Calculated properties

formula, space group, case, theory, remark, result
Al₈Cu₄La, "C2/m, #12", -, rev-vdW-DF2, -, mean density of states in a window of roughly ±0.4 eV centred on EF 0.287 states/eV per atom
W₂Se₃Te, "Pm, #6", "2D sheet, 1 monolayer", rev-vdW-DF2, doubtful, electron affinity (EA) 5.16 eV
Al₆MoTi, "P4/mmm, #123", -, PBEsol, -, mean density of states in a window of roughly ±0.4 eV centred on EF 0.391 states/eV per atom
Al₃IrTi, "Pm3̄m, #221", -, BLYP, -, mean density of states in a window of roughly ±0.4 eV centred on EF 0.844 states/eV per atom; spin polarisation in the vicinity of the Fermi level 25.03 %; maximum spin magnetic moment on a single atom 0.545 μ_B
RuYSi, "Pnma, #62", "(010) facet, 6.4 Å thick film", r2SCAN, -, mean density of states in a window of roughly ±0.2 eV centred on EF 0.722 states/eV per atom
MgAgZn2, I-4m2, "(100) surface, 4.1 Å film", MGGAC, doubtful, mean density of states in a window of roughly ±0.2 eV centred on EF 0.312 states/eV per atom
AuRbS₂O₈, "P1̄, #2", "neutral copper at an interstitial site, 36-atom supercell, referenced to the pure elements", PBEsol, -, E_f 0.83 eV
Ta₅As₂P₃, "P6̄m2, #187", "neutral phosphorus monovacancy (site 2 of 2), 30 atoms per supercell", rev-vdW-DF2, -, mean density of states in a window of roughly ±0.4 eV centred on EF 0.312 states/eV per atom
Pt₇CuBa₄, "P2/m, #10", distant dopant pair, r2SCAN, -, mean density of states in a window of roughly ±0.4 eV centred on EF 0.417 states/eV per atom; E_int of the pair (< 0 for attraction) -0.032 eV
GdB₂, "P6/mmm, #191", "(112̄0) facet, 4.9 Å thick film", HSE06, -, total magnetic moment per atom 2.32 μ_B/atom
Hf₄MgN₅, "I4/m, #87", "(110) facet, 10.0 Å thick film", r2SCAN, -, calculated bandgap energy 0.00 eV
AuPd₅, "C2/m, #12", -, PET-OMat-S (machine-learned potential), -, lowest zone-center optical phonon frequency (negative if imaginary) 85.54 cm-1